Simulation summary

compound	space group	case	theory	surface energy γ [J/m2]
PbSiC2	P63mc	(11-20) face, t_film = 8.5 Å	GGA-PBE	0.99
CoCu	C2/m	(100) face, t_film = 12.3 Å	PET-OMat-S (machine-learned potential)	1.76